DFT results

r²SCAN+rVV10 predicts that trigonal BrClNY2 (P3m1) has a nearest-neighbour Y–N distance of 2.45 Å, a nearest-neighbour Y–Cl distance of 2.73 Å and a nearest-neighbour Y–Br distance of 2.85 Å.

r2SCAN gives ScHf3Zr4N8 (R-3m) a nearest-neighbour Hf–N distance of 2.24 Å, a nearest-neighbour Sc–N distance of 2.25 Å and a nearest-neighbour Zr–N distance of 2.30 Å.

r2SCAN predicts that tetragonal Ge5SbY8 (I-4) has a shear modulus G of 41.7 GPa, a modulus of elasticity in tension of 104 GPa, a lateral contraction ratio ν of 0.25, a theoretical density of 5.61 g/cm^3, a K of 70.1 GPa and an A^U of 0.27.

r2SCAN predicts that trigonal As6Be2Ca3O20Si2Ti (P-3c1) has a DOS effective mass m_d* of the conduction band of 23 mₑ, a conduction-band effective DOS at room temperature of 2.8e+21 cm^-3, a spacing of the two lowest CBs of 0.00 eV, a m_h* of 2.1 mₑ, a valence band DOS mass of 4.4 mₑ and a 300 K effective density of valence-band states N_V of 2.3e+20 cm^-3.

r2SCAN predicts that LiGdNiPb (F-43m) has an average volume per atom of 18.3 Å3/atom.

r2SCAN predicts that SrZn3Al2 (P6/mmm) has an E_f of -0.19 eV atom⁻¹.

r2SCAN gives tetragonal BaCaCoLa2 (P4/mmm) an E_f of 0.07 eV atom⁻¹.

r2SCAN gives Fe4Co (R-3m) a Co-site V_zz of 0.36 ×10²¹ V/m², an electric field gradient asymmetry η at the cobalt nucleus of 0.00, a size of the Co NMR quadrupolar coupling C_Q of 3.61 MHz and a highest nuclear quadrupole resonance frequency of cobalt of 0.773 MHz.

r2SCAN predicts that BaPdTlPb (Cmc21) has a maximum ρλ over the transport axes of 24.6 ×10⁻¹⁶ Ω m².

HSE06 gives orthorhombic CaCl3H4N (Pmc2_1) a calculated band gap E_g of 6.44 eV.

r2SCAN gives monoclinic Cs2Nb4O23U4 (Cm) an energy above the convex hull of 0.0 meV/atom, a cohesive energy E_c of 6.53 eV atom⁻¹, a theoretical density of 5.69 g/cm^3 and a ΔE_f with SOC of -3.083 eV atom⁻¹.

r2SCAN gives orthorhombic BaIn2Rh (Cmcm) a density of states at the Fermi level of 0.45 per eV per atom.